transition-state theory on r2SCAN+rVV10 run on amorphous SiO2 with 4.1 OH per 100 Å² of surface, (2,4-dimethylpentadienyl)(ethylcyclopentadienyl)ruthenium adsorbed on a full inhibitor layer of bis(dimethylamino)dimethylsilane (bound by SiMe2(NMe2)2 + H* → SiC4H12N* + C2H7N; 2.1 per nm²), less one molecule per cell,, surface cell area 1.45 nm², p = 10 Pa (remark: not checked against measurements; one patch of a glass that a learned potential made; the reference layer relaxed to a lower form; the slab has a lower form; with estimated vibrations) finished: log10 of the equilibrium fractional coverage of the molecular (non-dissociated) precursor state at 250 °C, ignoring its reactions = -7.4